Simulation summary

formula, space group, theory, result
orthorhombic FePd2, "Pnma, orthorhombic", DFT (r2SCAN), ΔEf -0.16 eV/atom
InSi2Sb, Cc, r2SCAN+rVV10, mean atomic volume 27.5 Å³/atom
triclinic Re3Se4F, "P-1, triclinic", r2SCAN+rVV10, modulus of elasticity in shear 26 GPa; elastic modulus 64 GPa
triclinic Na3V5O12, "P-1, triclinic", r2SCAN+U, mean atomic volume 11.8 Å³/atom